Computed values

near-interface V_N in a pseudomorphic Al0.5Ga0.5N/GaN(0001) heterostructure, interface 2: N-polar GaN(000-1) against Al0.5Ga0.5N, site 0.9 Å into GaN with 1 Al and 3 Ga neighbours
functional: TASK
remark: one site in one model; a metastable level in HSE06; the same calculation in HSE06 missed its lab check
defect transition level (+3/+2) above EV of GaN: 0.19 eV